PBEsol+U run on Co₂HfNiO₆ (space group R3) (remark: doubtful: the run may have ended in a false, metastable or unconverged electronic or spin state) finished: net magnetic moment μ = 0.20 μB per atom
PBEsol run on CeO₄W (space group C2/c) finished: net magnetic moment μ = 0.16 μB per atom
r2SCAN run on caesium manganese bromide (CsMnBr₃) (space group Pm3̄m), in the CsMnCl₃ lattice finished: net magnetic moment μ = 0.00 μB per atom
r2SCAN run on AsCrS₄ (space group C2/m), initialized in the C2 phase finished: net magnetic moment μ = 0.50 μB per atom
MVS run on ferberite (ferrous tungstate) (space group P2/c), under biaxial strain of +0.75% in the (001) plane finished: net magnetic moment μ = 0.67 μB per atom
LDA run on CoHfSi₂Ta (space group I4̄m2) finished: net magnetic moment μ = 0.00 μB per atom
r2SCAN run on Co₂NiPt₂ (space group R3m), in the Co₂NiAl₂ lattice finished: net magnetic moment μ = 1.11 μB per atom
LDA run on Co₂P₂Y (space group I4/mmm) finished: net magnetic moment μ = 0.20 μB per atom
HISS run on CMn₃N₂Ti₉ (space group P3̄m1) finished: net magnetic moment μ = 0.51 μB per atom
HSE06 run on Ca₂CuFe₂ (space group Immm) (remark: not the ground state; doubtful: it relaxed to a cell whose proportions differ from the given one's by over 8%) finished: net magnetic moment μ = 1.18 μB per atom
rVV10+SOC run on Mg4CoSTe4 (space group I-4) finished: net magnetic moment μ = 0.29 μB per atom
OFR2 run on Ta2WVS8 (space group P3m1) (remark: doubtful) finished: net magnetic moment μ = 0.13 μB per atom